Calculated properties

With r2SCAN, we obtain for AuBiCa2 [Fm-3m] a calculated minimum direct energy gap of 0.229 eV.

Calculations on ZnAl2HfO6 [R3] with HSE06 yield a calculated minimum direct energy gap of 6.203 eV.

With rSCAN, we obtain for Cd3S2Se [Immm] (at 1.5 gigapascals) a calculated minimum direct energy gap of 0.276 eV.

Calculations on monoclinic aluminum orthoniobate [C2/m] (uniaxial strain ε = -1.5% along [010]) with PBE0+SOC yield a calculated minimum direct energy gap of 6.200 eV.

With HSE06@PBE, we obtain for GaIn2N3 [P-3m1] (biaxially strained by -1% in the (0001) plane) a calculated minimum direct energy gap of 1.669 eV.

Calculations on ZnAl4As4S [R3m] (+2.4% biaxial strain in the (0001) plane) with HSE06 yield a calculated minimum direct energy gap of 2.239 eV.

Calculations on InGa3P2Sb2 [P-4m2] with mBEEF yield a calculated minimum direct energy gap of 0.344 eV.

Calculations on Cd2MgS2Te [P3m1] (at 1.5 gigapascals) with HISS yield a calculated minimum direct energy gap of 1.354 eV.

With HSE06, we obtain for Cd2PbSe3 [Imm2] (at the lattice parameters of PbCd2S3) a calculated minimum direct energy gap of 2.124 eV.

Calculations on CdHfN2 [I-42d] (at the lattice parameters of ZnHfN2) with MS-B86bl yield a calculated minimum direct energy gap of 2.676 eV.

Calculations on ordered AlP0.5Sb0.5 [R3m] (at 3 gigapascals) with GW (G₀W₀@r2SCAN) yield a calculated minimum direct energy gap of 1.413 eV.

Calculations on S5SeZn6 [P-62m] with HSEsol yield a calculated minimum direct energy gap of 1.291 eV.